Simulation summary

According to DFT-r2SCAN, silicon at the Σ13 (31-40)[0001] symmetric tilt boundary of hexagonal close-packed Ru (Ru-site substitution at the loosest site, GB area per solute 0.83 nm²) (remark: this method missed its lab check) has a segregation energy ΔE_seg from a bulk Ru substitutional site (negative if bound) of -0.05 eV.